{"compound": "CH3CCHC adsorbed on Al/Cu-terminated θ-CuAl2(101)", "method": "RPBE//rev-vdW-DF2", "remark": "the same calculation in rev-vdW-DF2 missed its lab check", "ΔE_form (ref. CH4(g) and H2(g)) [eV]": 5.84}
{"compound": "AlP (F-43m) at a substitutional Te doping level of 3.8×10²⁰ cm⁻³ (P-site dopant fraction x = 1.56%)", "system": "periodic array of neutral dopants, at the undoped r2SCAN lattice, no spin-orbit coupling", "method": "DFT (r2SCAN)", "remark": "not checked against measurements", "n/ND": 1}
{"compound": "substitutional beryllium on an tantalum site in a-Ni50Ta50", "system": "mean over sites", "method": "RPBE on r2SCAN geometries", "remark": "not checked against measurements; a learned potential made the glass; only 2 sites gave a value; sites were chosen for an easy hop of the host's atom", "Em (hop into adjacent Ta vacancy) [eV]": 0.43}
{"compound": "O vacancy with 2 N in place of 2 O beside it near the interface of orthorhombic Hf0.5Zr0.5O2(100) on amorphous SiO2", "system": "0.3 Å into the orthorhombic Hf0.5Zr0.5O2 from interface 1", "method": "TASK", "remark": "one site in one model; a metastable level in HSE06; includes a wider rearrangement of the stack; the same calculation in HSE06 missed its lab check", "thermodynamic transition level (+3/+2) with respect to the valence band maximum of orthorhombic Hf0.5Zr0.5O2 [eV]": 1.40}
{"compound": "amorphous In-Ga-Zn-O (In:Ga:Zn = 1:2:1)", "system": "Zn atom (neighbours O at 1.85, 1.86 and 1.92 Å; nearest metal Ga at 3.00 Å; 3.15 Å from the defect) at interstitial H (charge +1; as a hydroxyl; nearest metals Ga at 2.5 Å, In at 2.7 Å, In at 3.0 Å, Zn at 3.0 Å and Ga at 3.1 Å)", "method": "LAK on r2SCAN geometries", "remark": "such values missed their lab check; a learned potential made the glass", "nuclear quadrupole coupling constant C_Q of ⁶⁷Zn [MHz]": 54.9, "asymmetry parameter of the nuclear quadrupole interaction": 0.35}
{"compound": "amorphous In-Ga-Zn-O (In:Ga:Zn = 3:2:1)", "system": "O atom (bonded to 1 In and 2 Ga; 2.40 Å from the defect) at an O vacancy holding one H (charge -1; as H on metal; the missing O was bonded to 1 In, 2 Ga and 1 Zn; nearest metals Ga at 1.8 Å, Ga at 2.2 Å, In at 2.5 Å, Ga at 3.0 Å and Zn at 3.2 Å)", "method": "DFT (r2SCAN)", "remark": "such values missed their lab check; a learned potential made the glass; it may ionize in a larger cell; metals trap two of the electrons, and in HSE06 such forms are almost never as stable as charge +1; includes a lasting rearrangement of the glass", "¹⁷O QCC (C_Q) [MHz]": 5.00, "asymmetry parameter of the nuclear quadrupole interaction": 0.82}
{"compound": "wurtzite GaN", "system": "iron-cadmium pair (FeGa–CdGa), charge -1, spin 5/2, about Cs symmetry, nucleus: Ga with 4 N at 1.94 to 1.95 Å, 3.17 Å from the atom with the most spin, mean of 2 alike, the higher in isotropic coupling's size of 2 such", "method": "r2SCAN on HSE06 geometries", "remark": "the isotropic part lacks core polarization; in a test radical the isotropic part was over 25% off the all-electron value", "Fermi contact term for ⁶⁹Ga [MHz]": 7.48, "dipolar hyperfine coupling T(⁶⁹Ga) (A∥ = A_iso + 2T) [MHz]": 0.90}
{"compound": "In-vacancy defect near the Al2O3–In0.5Ga0.5As(001) (cation-terminated) interface", "system": "3.3 Å into the In0.5Ga0.5As from interface 2, the lower cation-terminated (001) face of In0.5Ga0.5As against Al2O3, at a site bonded to 4 As", "method": "HISS", "remark": "one site in one model; the defect moves or rebonds away from this site; not converged with the cell's size; the same calculation in HSE06 missed its lab check", "effective correlation energy U_eff at charge state +2 [eV]": -1.37}
{"compound": "Co in place of Al at the Σ = 7 (321) symmetric tilt grain boundary (tilt axis [-111]) in CsCl-type RuAl", "system": "substituting for Al 1.3 Å from the boundary plane, one solute atom per 1.00 nm²", "method": "DFT (r2SCAN)", "remark": "not checked against measurements", "segregation energy relative to a substitutional site in bulk RuAl (negative = favorable segregation) [eV]": -0.15}
{"compound": "SnS-type SnTe monolayer", "system": "at -2% biaxial strain, in a form that is relaxed from a start with the two planes slid opposite ways, and the metals close together between the chalcogens, on the polar form's lattice", "method": "DFT (LDA)", "remark": "not checked against measurements; it has no polar well", "energy measured from that of the polar phase [meV per 4-atom cell]": 208.13}
{"compound": "a-GaZnO (Ga:Zn = 1:5)", "system": "O atom (bonded to 4 Zn; 2.57 Å from the defect) at an O vacancy holding two H (charge +2; as one H on metal and a hydroxyl; the missing O was bonded to 1 Ga and 3 Zn; nearest metals Ga at 1.7 Å, Zn at 2.1 Å, Zn at 2.1 Å, Zn at 2.3 Å and Zn at 3.4 Å)", "method": "HSE06 on r2SCAN geometries", "remark": "such values missed their lab check; a learned potential made the glass", "¹⁷O QCC (C_Q) [MHz]": 2.72}
{"compound": "argutite (GeO2)", "system": "iridium at the germanium position (IrGe), charge 0, spin 1/2, about D2h symmetry, nucleus: Ir with 6 O at 1.94 to 1.97 Å, part of the defect and with the most spin", "method": "DD-PBE0 on HSE06 geometries", "spin density integrated over the atom's Voronoi cell [electrons]": 0.694}
{"compound": "solid Sn(tBu)2(OAc)2", "system": "molecular crystal, space group P21/c, 4 formula units per primitive cell", "method": "r2SCAN-D4//rev-vdW-DF2", "remark": "the same calculation in rev-vdW-DF2 missed its lab check on differences between like compounds; melting and decomposition are ignored; this method overstates metal-organics' vapor pressures, on average over tenfold", "log10 of the 25 °C saturation vapor pressure in Pa": 0.6, "log10 of the 50 °C saturation vapor pressure in Pa": 1.9, "log10 of the 100 °C saturation vapor pressure in Pa": 3.9, "log10 of the 150 °C saturation vapor pressure in Pa": 5.5, "equilibrium sublimation temperature at p = 1 Torr [K]": 328}
{"compound": "the gas-phase ion-pair formation e⁻ + MnCp(CO)2(NH3) → Mn(CO)2(NH3)⁺ + Cp⁻ + e⁻", "method": "r2SCAN-D4//ωB97X-D3(BJ)", "remark": "not checked against measurements", "0 K thermochemical limit for the reaction [eV]": 8.44}
{"compound": "regular Si-Si bond near the SiO2/relaxed Si0.25Ge0.75(001) interface", "system": "0.7 Å into the Si0.25Ge0.75 from interface 2, total charge 0, reaction: Si-Si + H2O → Si-OH + H-Si", "method": "RPBE", "remark": "one path at one site in one model; the bonds that change differ from those named; the reactants have a lower arrangement; not checked against measurements", "activation barrier in the forward direction [eV]": 1.67, "reaction energy, ΔE [eV]": 0.31}
{"compound": "bare wurtzite ZnO(10-10)", "system": "reaction Ta(NMe2)5 → Ta(NMe2)4* + NMe2* (dissociative adsorption), 1.34 nm² cell", "method": "r2SCAN+rVV10", "remark": "crowded by its periodic images", "Bader net atomic charge on the reacting Zn atom, transition state [e]": 1.25, "Bader net atomic charge on the reacting O atom, transition state [e]": -1.31, "Bader net atomic charge on the reacting Ta atom, transition state [e]": 2.68, "Bader net atomic charge on the reacting N atom, transition state [e]": -1.16}
{"compound": "zincblende GaP", "system": "manganese at the gallium position (MnGa)", "method": "DFT (r2SCAN)", "shortest Mn–P bond length, q = 0 [Å]": 2.36, "off-center distance of the Mn dopant, charge state 0 [Å]": 0.03, "shortest Mn–P bond length, q = -1 [Å]": 2.38, "off-center distance of the Mn dopant, charge state -1 [Å]": 0.05}
{"compound": "V at the Σ19 (116)[1-10] STGB in bcc Mo", "system": "one solute atom per 0.61 nm²", "method": "RPBE", "remark": "only its sign in r2SCAN was checked against measurements", "change in Griffith work of interfacial separation per solute atom (Rice-Wang, negative if embrittling), solute at the energetically preferred site on either fracture surface [eV]": 0.38}
{"compound": "bare Ru(0001)", "system": "one impact of a neutral 25 eV O atom, incident along the normal, aimed at a point 0.1 Å from the highest Ru atom, on a line that passes 0.10 Å from Ru at the top and 1.48 Å from Ru 2.0 Å below the top, slab at 0 K, at the moment of the greatest force on the projectile", "method": "PBEsol on r2SCAN geometries", "remark": "not checked against measurements; the pseudopotentials make the closest collision's repulsion too high; one trajectory, not a mean", "potential energy change ΔE_pot from the resting slab and far-off projectile [eV]": 21.20}
{"compound": "amorphous In-Ga-Zn-O (In:Ga:Zn = 1:4:1)", "system": "O atom (of a hydroxyl; neighbours Ga at 1.87 Å (which has 4 O), In at 2.37 Å (6 O); H at 0.970 Å; 0.97 Å from the defect) at interstitial H (charge -1; as a hydroxyl; nearest metals Ga at 2.4 Å, In at 2.7 Å, Ga at 3.0 Å, Ga at 3.3 Å and Ga at 3.4 Å)", "method": "DFT (r2SCAN)", "remark": "not checked against measurements; a learned potential made the glass; metals trap two of the electrons, and in HSE06 such forms are almost never as stable as charge +1; includes a lasting rearrangement of the glass; without the cell's charged background, about 0.2 eV higher per unit of positive charge; with the core hole its sign may differ", "O 1s XPS binding energy shift (initial-state approximation) referenced to the mean of all O sites in the defect-free film [eV]": 0.73, "initial-state ΔBE(O 1s) vs. the same atom without the defect [eV]": 1.83}
{"compound": "a-InGaO (In:Ga = 3:1)", "system": "O atom (bonded to 2 In and 1 Ga; 3.12 Å from the defect) at an O vacancy with one H 2.6 Å away (charge -1; as H on metal; the missing O was bonded to 3 In; the metals nearest to the vacant site are In at 1.6 Å, In at 2.2 Å, In at 2.5 Å, In at 2.8 Å and Ga at 3.0 Å)", "method": "HSE06 on r2SCAN geometries", "remark": "such values missed their lab check; a learned potential made the glass; it may ionize in a larger cell; metals trap two of the electrons, and in HSE06 such forms are almost never as stable as charge +1", "¹⁷O QCC (C_Q) [MHz]": 6.49}
{"compound": "the reaction N2O* → N2* + O* on Rh(111) precovered with 3.0 CH2CHCH2 per nm²", "system": "1.01 nm² cell", "method": "optB88-vdW//rev-vdW-DF2", "remark": "the same calculation in rev-vdW-DF2 missed its lab check on clean surfaces' barriers; no saddle was found on the path; the top lies below the separated reactants or products", "forward barrier on the proposed reaction coordinate, measured from the adsorbed reactant [eV]": -0.01, "peak energy of the proposed pathway relative to the adsorbed products at infinite separation [eV]": 2.35, "top of the proposed energy profile, with the gas-phase reactant as the zero of energy [eV]": -0.81, "shift in the gas-referenced energy maximum of the proposed path relative to the clean surface [eV]": -0.34}
{"compound": "the gas-phase ligand exchange AlH(CH3)2 + BBr3 → AlH(CH3)Br + BBr2CH3", "method": "ωB97X-D3(BJ)", "activation entropy ΔS‡ at 298 K and 1 bar for the singlet pathway from isolated reactants [J/(mol K)]": -180.3, "ZPE correction to the singlet barrier height measured from the isolated reactants [kJ/mol]": 6.0}
{"compound": "cleavage of the In–As bond by HF in water for the In(OH)2(H2O)-AsH2 cluster model of InAs", "system": "1 further explicit water, etchant at 1 mol/L, a path on which the metal first binds the new group", "method": "r2SCAN-D4/SMD//B3LYP-D4", "remark": "this method missed its lab check; includes the metal's uptake of water; the metal may hold too few waters", "relative Gibbs energy of the post-reaction complex (25 °C, separated reactants as zero) [kJ/mol]": 22.2}